LiMgAs (100) surface [P4/nmm], 11.8-Å-thick slab
functional: PBEsol
γ_surf: 0.86 J/m²

TaNbP2 [Imm2], (010) surface, 8.3 Å film
functional: PBE
remark: doubtful: it includes the strain energy of another functional's geometry
γ_surf: 2.78 J/m²

Ga2AlAs3 [I-4m2], (100) surface, 4.1 Å film
functional: LAK
remark: doubtful: it includes the strain energy of another functional's geometry
γ_surf: 0.60 J/m²

Cu3Au-type Pt3Zn (111) surface, 8.9-Å-thick slab
functional: PBEsol
γ_surf: 1.70 J/m²